CuAu-I ordered In0.5Ga0.5As, Te_As-V_Ga pair, In and Ga in alternate (001) planes (the real alloy is mostly random), charge -2, atom: As with 1 Ga at 2.43 Å and 2 In at 2.60 Å, 2.2 Å from the defect | r²SCAN ΔSCF (remark: such values missed their lab check; one k-point can split like atoms by about 0.3 eV) | core-level As 3d binding-energy shift (relative to the perfect crystal): -0.99 eV | initial-state part of the As 3d shift (relative to the perfect crystal): -0.94 eV | final-state (screening) part of the As 3d shift (relative to the perfect crystal): -0.05 eV
zincblende gallium arsenide [F-43m, No. 216], Zn_Ga-V_As pair, charge +2, atom: As with 1 Zn at 2.38 Å and 3 Ga at 2.43 to 2.46 Å, 2.4 Å from the defect | PBEsol ΔSCF on r²SCAN geometries (remark: such values missed their lab check; one k-point can split like atoms by about 0.3 eV) | core-level As 3d binding-energy shift (relative to the perfect crystal): 0.20 eV
zincblende aluminum arsenide, C_As-V_As pair, charge +2, atom: As with 4 Al at 2.39 to 2.50 Å, 4.1 Å from the defect | PBEsol ΔSCF on r²SCAN geometries (remark: such values missed their lab check; one k-point can split like atoms by about 0.3 eV) | core-level As 3d binding-energy shift (relative to the perfect crystal): 0.72 eV